DFT results

Formula & Symmetry & Case & Functional & Remark & Result \\
\hline
ordered Hf$_{0.5}$Zr$_{0.5}$O$_{2}$ & No. 7 & (Sr$_{\mathrm{Hf}}$–Ti$_{\mathrm{Hf}}$) defect complex, an ordered alloy, in its lowest form at each charge & DFT-r2SCAN & the pair may not be bound; its two charges lie on unlike sites or axes; not checked against measurements & (-3/-4) charge transition level above the VBM 4.47 eV; pressure dependence of the (-3/-4) level above E$_{V}$, d(E$_{T}$ − E$_{V}$)/dP 25 meV/GPa; pressure dependence of the (-3/-4) level depth below E$_{C}$, d(E$_{C}$ − E$_{T}$)/dP -12 meV/GPa \\
second transition state in the aqueous cleavage of the Si-O bond of Si(OH)3-OAl(OH)2(H2O) (a cluster model of a silicate of Al) by H3PO4 & - & 3 further explicit waters, etchant at 1 mol/L, associative path; at this point: Si-O breaks & ωB97M-V/SMD//B3LYP-D4 & - & Si–O(leaving group) Wiberg bond index 0.21; intrinsic atomic orbital (IAO) charge on the Si center 1.91 e; IAO charge q(O) of the leaving atom -0.91 e \\